Calculated properties

Calculations on oxygen on a monolayer of Fe on Co(0001) with BEEF-vdW (Quantum ESPRESSO) yield an O adatom adsorption energy (1/4 ML) of -3.23 eV, a differential O chemisorption energy (1/4 → 1/2 ML) of -2.18 eV, a differential O chemisorption energy (1/2 → 1 ML) of -1.41 eV, a work function change at 1/4 ML of 0.51 eV and an out-of-plane O vibration frequency at 1/4 monolayer of 508 cm^-1.
Calculations on oxygen on a monolayer of Nb on Mo on Nb(110) with BEEF-vdW (Quantum ESPRESSO) yield an O adatom adsorption energy (1/4 ML) of -4.88 eV, a differential O chemisorption energy (1/4 → 1/2 ML) of -4.65 eV, a work function change at 1/4 ML of 0.06 eV and an out-of-plane O vibration frequency at 1/4 monolayer of 471 cm^-1.
With r2SCAN (our DFT code, four layers), we obtain for oxygen on a monolayer of Ru on Ir on Re(0001) at +8% strain an O adatom adsorption energy (1/4 ML) of -3.83 eV and an out-of-plane O vibration frequency at 1/4 monolayer of 365 cm^-1.
With PET-MAD (a learned potential), we obtain for oxygen on a monolayer of Fe on Rh(111) an O adatom adsorption energy (1/4 ML) of -4.93 eV, a differential O chemisorption energy (1/4 → 1/2 ML) of -4.57 eV, a differential O chemisorption energy (1/2 → 1 ML) of -4.03 eV and an out-of-plane O vibration frequency at 1/4 monolayer of 467 cm^-1.
With PET-MAD (a learned potential), we obtain for O adsorbed on a Pt/Ru/Pt(111) sandwich structure strained by -1.3% an O adatom adsorption energy (1/4 ML) of -1.68 eV, a differential O chemisorption energy (1/4 → 1/2 ML) of -1.02 eV, a differential O chemisorption energy (1/2 → 1 ML) of 0.0105 eV and an out-of-plane O vibration frequency at 1/4 monolayer of 421 cm^-1.
With PET-MAD (a learned potential), we obtain for O/Mg(1 ML)/Os(0001) (ε = +8%) an O adatom adsorption energy (1/4 ML) of -5.26 eV, a differential O chemisorption energy (1/4 → 1/2 ML) of -5.03 eV, a differential O chemisorption energy (1/2 → 1 ML) of -4.07 eV and an out-of-plane O vibration frequency at 1/4 monolayer of 356 cm^-1.
Calculations on oxygen on Pt(111) at +3% strain with the mean of r2SCAN and BEEF-vdW yield an O adatom adsorption energy (1/4 ML) of -1.35 eV, a differential O chemisorption energy (1/4 → 1/2 ML) of -0.915 eV, a differential O chemisorption energy (1/2 → 1 ML) of 0.0961 eV, a work function change at 1/4 ML of 0.17 eV, an out-of-plane O vibration frequency at 1/4 monolayer of 407 cm^-1 and a layer inversion energy for the two outermost layers under adsorbed oxygen of 0.00 eV atom⁻¹.
Calculations on a +2% strained Ir/Ir/Os(0001) slab with adsorbed O atoms with the mean of r2SCAN and BEEF-vdW yield an O adatom adsorption energy (1/4 ML) of -1.93 eV, an out-of-plane O vibration frequency at 1/4 monolayer of 458 cm^-1 and a layer inversion energy for the two outermost layers under adsorbed oxygen of 0.00 eV atom⁻¹.
With r2SCAN (VASP, free layers: 2, k points: 12, layers: 4), we obtain for atomic oxygen on the Hf monolayer supported on Zr(0001) an O adatom adsorption energy (1/4 ML) of -6.66 eV, a differential O chemisorption energy (1/4 → 1/2 ML) of -6.45 eV, a differential O chemisorption energy (1/2 → 1 ML) of -5.68 eV, a work function change at 1/4 ML of -0.31 eV and an out-of-plane O vibration frequency at 1/4 monolayer of 434 cm^-1.
With PET-MAD (a learned potential), we obtain for oxygen on Ni(111) at +4.8% strain an O adatom adsorption energy (1/4 ML) of -3.79 eV, a differential O chemisorption energy (1/4 → 1/2 ML) of -3.07 eV, a differential O chemisorption energy (1/2 → 1 ML) of -1.55 eV and an out-of-plane O vibration frequency at 1/4 monolayer of 486 cm^-1.
With the mean of r2SCAN and BEEF-vdW, we obtain for atomic oxygen on the Pt monolayer supported on Ir/Ru(0001) at a strain of +3.5% an O adatom adsorption energy (1/4 ML) of -0.76 eV, a differential O chemisorption energy (1/4 → 1/2 ML) of -0.4 eV, a differential O chemisorption energy (1/2 → 1 ML) of 0.655 eV, an out-of-plane O vibration frequency at 1/4 monolayer of 435 cm^-1 and a layer inversion energy for the two outermost layers under adsorbed oxygen of 0.013 eV atom⁻¹.
With PET-MAD (a learned potential), we obtain for oxygen on a monolayer of Ir on Os on W(110) at -3% strain an O adatom adsorption energy (1/4 ML) of -3.38 eV, a differential O chemisorption energy (1/4 → 1/2 ML) of -2.33 eV, a differential O chemisorption energy (1/2 → 1 ML) of -1.20 eV and an out-of-plane O vibration frequency at 1/4 monolayer of 522 cm^-1.
With PET-MAD (a learned potential), we obtain for O/Nb(1 ML)/Ir(111) (ε = +3%) an O adatom adsorption energy (1/4 ML) of -5.98 eV, a differential O chemisorption energy (1/4 → 1/2 ML) of -5.62 eV, a differential O chemisorption energy (1/2 → 1 ML) of -4.97 eV and an out-of-plane O vibration frequency at 1/4 monolayer of 521 cm^-1.
Calculations on oxygen on a monolayer of Al on Ag on Al(111) at +7% strain with BEEF-vdW (VASP, free layers: 2, k points: 12, layers: 4) yield an O adatom adsorption energy (1/4 ML) of -4.20 eV and a differential O chemisorption energy (1/4 → 1/2 ML) of -4.51 eV.
With BEEF-vdW (VASP, free layers: 2, k points: 12, layers: 6), we obtain for the O/Pd(111) system at an applied strain of -1.5% an O adatom adsorption energy (1/4 ML) of -1.03 eV and a work function change at 1/4 ML of 0.63 eV.
Calculations on oxygen on Be(0001) at +7% strain with PET-MAD (a learned potential) yield an O adatom adsorption energy (1/4 ML) of -5.16 eV, a differential O chemisorption energy (1/4 → 1/2 ML) of -5.56 eV, a differential O chemisorption energy (1/2 → 1 ML) of -6.03 eV and an out-of-plane O vibration frequency at 1/4 monolayer of 286 cm^-1.
With PET-MAD (a learned potential), we obtain for oxygen on a monolayer of Mo on Ag on Au(111) an O adatom adsorption energy (1/4 ML) of -6.61 eV, a differential O chemisorption energy (1/4 → 1/2 ML) of -5.20 eV, a differential O chemisorption energy (1/2 → 1 ML) of -4.72 eV and an out-of-plane O vibration frequency at 1/4 monolayer of 438 cm^-1.
With HSE06 (our DFT code, free layers: 2, k points: 12, layers: 4), we obtain for the O/Cu(111) system at an applied strain of +6% an O adatom adsorption energy (1/4 ML) of -1.42 eV, a differential O chemisorption energy (1/4 → 1/2 ML) of -0.262 eV, a differential O chemisorption energy (1/2 → 1 ML) of 1.29 eV and a work function change at 1/4 ML of 1.14 eV.
With BEEF-vdW (Quantum ESPRESSO), we obtain for an O-covered Re monolayer on Re/Ti(0001) an O adatom adsorption energy (1/4 ML) of -3.76 eV, a differential O chemisorption energy (1/4 → 1/2 ML) of -3.65 eV, a differential O chemisorption energy (1/2 → 1 ML) of -3.19 eV and a work function change at 1/4 ML of 0.04 eV.
With PET-MAD (a learned potential), we obtain for oxygen on a monolayer of V on Cu on V(110) at -4.95% strain an O adatom adsorption energy (1/4 ML) of -6.30 eV, a differential O chemisorption energy (1/4 → 1/2 ML) of -5.48 eV, a differential O chemisorption energy (1/2 → 1 ML) of -3.85 eV and an out-of-plane O vibration frequency at 1/4 monolayer of 496 cm^-1.
Calculations on atomic oxygen on the Mg monolayer supported on Zr(0001) with PET-MAD (a learned potential) yield an O adatom adsorption energy (1/4 ML) of -5.71 eV, a differential O chemisorption energy (1/4 → 1/2 ML) of -6.01 eV, a differential O chemisorption energy (1/2 → 1 ML) of -5.84 eV and an out-of-plane O vibration frequency at 1/4 monolayer of 340 cm^-1.
With PET-MAD (a learned potential), we obtain for oxygen on a monolayer of Al on Ti(0001) at -4.5% strain an O adatom adsorption energy (1/4 ML) of -5.32 eV, a differential O chemisorption energy (1/4 → 1/2 ML) of -5.44 eV, a differential O chemisorption energy (1/2 → 1 ML) of -6.09 eV and an out-of-plane O vibration frequency at 1/4 monolayer of 385 cm^-1.
Calculations on the O/Ag(111) system at an applied strain of +7% with PET-MAD (a learned potential) yield an O adatom adsorption energy (1/4 ML) of -1.81 eV, a differential O chemisorption energy (1/4 → 1/2 ML) of -0.64 eV, a differential O chemisorption energy (1/2 → 1 ML) of 0.846 eV and an out-of-plane O vibration frequency at 1/4 monolayer of 129 cm^-1.
With the mean of r2SCAN and BEEF-vdW, we obtain for the O/Ir(111) system at an applied strain of +0.8% an O adatom adsorption energy (1/4 ML) of -1.64 eV, a differential O chemisorption energy (1/4 → 1/2 ML) of -1.35 eV, a differential O chemisorption energy (1/2 → 1 ML) of -0.465 eV, a work function change at 1/4 ML of 0.19 eV, an out-of-plane O vibration frequency at 1/4 monolayer of 472 cm^-1 and a layer inversion energy for the two outermost layers under adsorbed oxygen of 0.00 eV atom⁻¹.
Calculations on O/Ru(1 ML)/Rh(111) (ε = +0.7%) with the mean of r2SCAN and BEEF-vdW yield an O adatom adsorption energy (1/4 ML) of -2.91 eV, a differential O chemisorption energy (1/4 → 1/2 ML) of -2.39 eV, a differential O chemisorption energy (1/2 → 1 ML) of -1.80 eV, a work function change at 1/4 ML of 0.20 eV, an out-of-plane O vibration frequency at 1/4 monolayer of 486 cm^-1 and a layer inversion energy for the two outermost layers under adsorbed oxygen of 0.11 eV atom⁻¹.
With the mean of r2SCAN and BEEF-vdW, we obtain for O/Re(1 ML)/W(110) (ε = -4.8%) an O adatom adsorption energy (1/4 ML) of -3.15 eV, a differential O chemisorption energy (1/4 → 1/2 ML) of -2.98 eV, a differential O chemisorption energy (1/2 → 1 ML) of -2.34 eV, a work function change at 1/4 ML of 0.14 eV, an out-of-plane O vibration frequency at 1/4 monolayer of 547 cm^-1 and a layer inversion energy for the two outermost layers under adsorbed oxygen of -0.11 eV atom⁻¹.
With the mean of r2SCAN and BEEF-vdW, we obtain for atomic oxygen on the Rh(111) surface an O adatom adsorption energy (1/4 ML) of -1.93 eV, a differential O chemisorption energy (1/4 → 1/2 ML) of -1.57 eV, a differential O chemisorption energy (1/2 → 1 ML) of -0.656 eV, a work function change at 1/4 ML of 0.63 eV, an out-of-plane O vibration frequency at 1/4 monolayer of 468 cm^-1 and a layer inversion energy for the two outermost layers under adsorbed oxygen of 0.00 eV atom⁻¹.
Calculations on atomic oxygen on the Fe(110) surface with r2SCAN (VASP) yield an O adatom adsorption energy (1/4 ML) of -3.61 eV, a differential O chemisorption energy (1/4 → 1/2 ML) of -2.44 eV, a differential O chemisorption energy (1/2 → 1 ML) of -1.42 eV and an out-of-plane O vibration frequency at 1/4 monolayer of 493 cm^-1.
Calculations on O adsorbed on an Ir/Ru/Ir(111) sandwich structure strained by -4.5% with r2SCAN (VASP, free layers: 2, k points: 12, layers: 4, spin orbit: False) yield an O adatom adsorption energy (1/4 ML) of -1.31 eV, a differential O chemisorption energy (1/4 → 1/2 ML) of -0.886 eV, a work function change at 1/4 ML of 0.35 eV and an out-of-plane O vibration frequency at 1/4 monolayer of 548 cm^-1.
With the mean of r2SCAN and BEEF-vdW, we obtain for O adsorbed on an Os/Ru/Os(0001) sandwich structure strained by +5% an O adatom adsorption energy (1/4 ML) of -3.01 eV, a differential O chemisorption energy (1/4 → 1/2 ML) of -2.34 eV, a differential O chemisorption energy (1/2 → 1 ML) of -1.83 eV, a work function change at 1/4 ML of 0.02 eV, an out-of-plane O vibration frequency at 1/4 monolayer of 435 cm^-1 and a layer inversion energy for the two outermost layers under adsorbed oxygen of -0.17 eV atom⁻¹.
Calculations on atomic oxygen on the Al monolayer supported on Re/Hf(0001) at a strain of -2.5% with PET-MAD (a learned potential) yield an O adatom adsorption energy (1/4 ML) of -5.52 eV, a differential O chemisorption energy (1/4 → 1/2 ML) of -5.34 eV, a differential O chemisorption energy (1/2 → 1 ML) of -6.01 eV and an out-of-plane O vibration frequency at 1/4 monolayer of 461 cm^-1.
Calculations on the O/Al(111) system at an applied strain of +0.5% with BEEF-vdW (VASP, free layers: 2, k points: 12, layers: 7) yield an O adatom adsorption energy (1/4 ML) of -4.26 eV, a differential O chemisorption energy (1/4 → 1/2 ML) of -4.71 eV, a differential O chemisorption energy (1/2 → 1 ML) of -4.97 eV, a work function change at 1/4 ML of 0.02 eV and an out-of-plane O vibration frequency at 1/4 monolayer of 371 cm^-1.